## HfV2O7 in Pa-3, As substituting for O (next to 2 V), 1 in 28
HSE06 hybrid DFT results
computed largest gap near EF: 1.703 eV
computed energy separation between the highest filled and lowest empty states: 0.000 eV
net spin magnetisation per cell: 1 μ_B
largest local magnetic moment (spin contribution): 0.445 μ_B

## Ru2Al3 in I4/mmm, V substituting for Ru, 1 in 10
DFT-LDA results
N(E) within ~0.4 eV of EF: 0.360 states/eV per atom
spin polarisation in the vicinity of the Fermi level: 5.16 %
net spin magnetisation per cell: 0.927 μ_B
largest local magnetic moment (spin contribution): 0.742 μ_B

## ZnAlGaSiAs₄ in I4̄, No. 82
HSE06 hybrid DFT results
E_form: -0.41 eV per atom

## InAuCuBi in P3m1, No. 156
HSE06 hybrid DFT results
computed band-gap energy: 0.00 eV